GeMoO4 (I4_1md) / r²SCAN+U / net magnetization 0.3 μB per atom